DFT results

ZrSn3S7Se [P3m1, no. 156], neutral S(i), 36-atom cell by rVV10 => calculated energy separation between the highest filled and lowest empty states 0.146 eV
InSbSe2 [R-3m, no. 166], Br(Se), 1 in 14 by DFT-PBEsol => calculated energy separation between the highest filled and lowest empty states 0.000 eV